Calculated properties

## Ru2PtCuAl2 (P4/mmm, no. 123), (110) surface plane, slab thickness = 8.5 Å
HSE results
near-Fermi-level density of states (DOS, window half-width ≈ 0.2 eV): 0.540 states/eV per atom

## V4InAlC2 (P-6m2, no. 187), neutral In-on-Al antisite defect (In_Al), 32-atom supercell
r²SCAN results
mean outward NN displacement Δr around the defect: 0.022 Å
largest atomic shift in the host crystal: 0.046 Å

## ordered W0.5Mo0.5 (Fd-3m, no. 227)
r²SCAN results
unit-cell edge length a: 6.321 Å
mass per unit volume: 14.72 g/cc
mean NN distance: 2.737 Å
shortest interatomic distance: 2.737 Å

## In2GaAlSb4 (P-4m2)
r2SCAN+D3(BJ) results
computed widest DOS gap near the Fermi level EF: 0.513 eV
computed highest occupied to lowest unoccupied eigenvalue gap: 0.513 eV

## VNi3 (Pmmn, no. 59), (001) surface plane, slab thickness = 8.7 Å
HSE results
remark: doubtful: it includes the strain energy of another functional's geometry
specific surface energy: 2.4 J m-2

## BaYF5 (C2/c, no. 15), Cd on the Y site (CdY), 1 out of 4
GGA-PBEsol results
total magnetic moment per cell: 1 μ_B
largest atomic spin magnetic moment: 0.133 μ_B

## Ta3Si5C8 (P3m1, no. 156)
GGA-PBEsol results
formation energy from the elements: 0.0 eV per atom

## Sc2InN3 (Pmmn, no. 59), (100) surface plane, slab thickness = 9.6 Å
GGA-PBEsol results
specific surface energy: 2.4 J m-2